First-principles data

[Sc(C₃H₂O₄)₂(H₂O)₂]- in aqueous media (octahedral, singlet, ligand bound by 4 carboxyl O; ligand, in any protonation state: malonate) was studied in ωB97M-V/SMD//B3LYP-D4 with 12 explicit outer waters, where its sum of IAO charges on the outer-shell water molecules equals -0.13 e.
An Al atom (bonded to 5 O at 1.75 to 1.96 Å; bonded to the added O; 2.8 Å into the amorphous Al2SiO5 from the interface at the Ga face (0001) of GaN) at a Ga dangling bond (backed by three N) with added OH (charge 0; 0.2 Å into the amorphous Al2SiO5 from the interface at the Ga face (0001) of GaN) in a stack of Al₂SiO₅/GaN(0001) was studied in PBEsol ΔSCF on HSE06 geometries (remark: atoms' shifts narrowly missed their lab check; one small model of the interface; the frozen core made Al's shifts 12% off in test molecules), where its change in the same atom's Al 2p binding energy on introducing the defect equals 0.33 eV, its Al 2p initial-state shift referenced to the same atom without the defect equals 0.39 eV and its final-state component of the Al 2p CLS vs. the same atom in the defect-free cell equals -0.06 eV.